Calculated properties

compound; space group; case; functional; result; experimental value
CsDySb2Te5; Pnma; -; r²SCAN+rVV10; "lattice thermal conductivity along a at 300 K by the Boltzmann equation in r2SCAN 0.55 W/(m K); lattice thermal conductivity along b at 300 K by the Boltzmann equation in r2SCAN 1.04 W/(m K); lattice thermal conductivity along c at 300 K by the Boltzmann equation in r2SCAN 0.33 W/(m K); free path beyond which half of the heat is carried at 300 K by the Boltzmann equation in r2SCAN 15.8 nm; mean lattice thermal conductivity with one isotope of each element at 300 K by the Boltzmann equation in r2SCAN 0.64 W/(m K); share of the heat-carrying phonons' scattering that is by four-phonon collisions at 300 K by the Boltzmann equation in r2SCAN 10.0 %"; -
LiCs2As7(01-12); No. 160; -; r²SCAN+rVV10; surface energy 0.2 J/m2; -
InZn2PSe2; No. 156; temperature: 300; r²SCAN+rVV10; lattice thermal conductivity along c at 300 K by the Boltzmann equation in r2SCAN 12.50 W/(m K); -
ZnRh8GeSi2; No. 6; -; phonons alone in PBEsol, at 300 K; mean free path of electrons at 300 K 4.4 nm; -
tantalum digermanide(10-11); No. 180; -; DFT-r2SCAN; surface energy 1.4 J/m2; -
ZnB2Se4(010); No. 7; -; r²SCAN+rVV10; ionization energy 5.7 eV; -
defect chalcopyrite mercury gallium selenide; No. 82; -; r²SCAN, static, by perturbation theory; "powder-averaged static d 45.24 pm/V; largest static d for like polarisations 61.82 pm/V"; -
ordered Hf0.3Ti0.7O2; No. 14; -; DFT-HSE06; volume 11 Å³/atom; -
mercuric sulfide; No. 152; wavelength: 193; HSE06 with independent particles, at long wavelengths; "long-wave refractive index by independent particles on HSE06's bands 2.37; long-wave birefringence by independent particles on HSE06's bands 0.204"; refractive index = 3.2 (red, hexagonal, at 589 nm, higher of two listed values), size of the birefringence = 0.347 (cinnabar, at 589 nm, mean value, natural mineral)
AuSbTe; No. 15; temperature: 300; Boltzmann equation in r²SCAN+rVV10; "mean lattice thermal conductivity at 300 K by the Boltzmann equation in r2SCAN 2.43 W/(m K); lattice thermal conductivity in its worst direction at 300 K by the Boltzmann equation in r2SCAN 1.35 W/(m K); ratio of the best direction's lattice thermal conductivity to the worst's at 300 K by the Boltzmann equation in r2SCAN 2.51; mean width of the phonons, as a share of their frequency, at 300 K by the Boltzmann equation in r2SCAN 1.10 %; share of the lattice thermal conductivity that is tunnelling between modes at 300 K by the Boltzmann equation in r2SCAN 3.00 %"; -
Fe4CsTe4; No. 65; -; DFT-r2SCAN; "shear modulus 11 GPa; Young's modulus 27 GPa"; -
LiCu2Ge; Fm-3m; -; DFT-r2SCAN; bulk modulus 103 GPa; -
Sn4AlGaRb2; No. 4; temperature: 900, bands: hse06, carriers: holes, doping: 19; r²SCAN's bands fitted to HSE06's (with spin-orbit coupling); band gap of the bands used, in HSE06 with spin-orbit coupling 0.78 eV; -
ZnMg2N2; No. 139; -; r²SCAN with the gap of HSE06, with independent particles; "film's extinction coefficient k at 193 nm 1.09; film's refractive index n at 193 nm 2.29"; -
In5O2; No. 164; -; DFT-r2SCAN; "density 7.02 g/cm³; cohesive energy 3.37 eV/atom; states at Fermi level 0.325 per eV per atom"; -
Na6SrCaFe4(PO4)6; R-3; -; HSE06, on the structure from r²SCAN+U; electronic permittivity 2.70; -
vanadium dioxyfluoride; No. 35; -; r²SCAN+U; static dielectric constant 64; -
AlInCs2Te4; No. 15; temperature: 300; Boltzmann equation in PET-MAD, on a structure that the potential relaxed and DFT didn't; "mean lattice thermal conductivity at 300 K by the Boltzmann equation in a learned potential 0.28 W/(m K); lattice thermal conductivity in its best direction at 300 K by the Boltzmann equation in a learned potential 0.33 W/(m K); lattice thermal conductivity in its worst direction at 300 K by the Boltzmann equation in a learned potential 0.21 W/(m K); ratio of the best direction's lattice thermal conductivity to the worst's at 300 K by the Boltzmann equation in a learned potential 1.59; mean lattice thermal conductivity with one isotope of each element at 300 K by the Boltzmann equation in a learned potential 0.28 W/(m K); mean width of the phonons, as a share of their frequency, at 300 K by the Boltzmann equation in a learned potential 4.59 %"; -
Mg8ZnV6O24; I-4; -; DFT-HSE06; volume 11 Å³/atom; -
Ac4RhH12; Im-3m; -; DFT-r2SCAN; "density 7.59 g/cm³; energy above competing phases 185 meV/atom; cohesive energy 3.28 eV/atom; states at Fermi level 0.21 per eV per atom"; -
VThN3; No. 161; -; DFT-r2SCAN; formation energy -1.5 eV/atom; -
Mn3Re2Si; No. 194; -; DFT-r2SCAN; bulk modulus 239 GPa; -
chalcopyrite magnesium silicon arsenide; -; temperature: 300; Boltzmann equation in r²SCAN; "mean lattice thermal conductivity in r2SCAN at 300 K 21.2 W/(m K); lattice thermal conductivity in its worst direction at 300 K by the Boltzmann equation in r2SCAN 21.10 W/(m K); ratio of the best direction's lattice thermal conductivity to the worst's at 300 K by the Boltzmann equation in r2SCAN 1.02; mean width of the phonons, as a share of their frequency, at 300 K by the Boltzmann equation in r2SCAN 0.53 %; share of the lattice thermal conductivity that is tunnelling between modes at 300 K by the Boltzmann equation in r2SCAN 0.59 %"; -
W4Ta5B2; No. 65; -; DFT-r2SCAN; calculated band gap 0.0 eV; -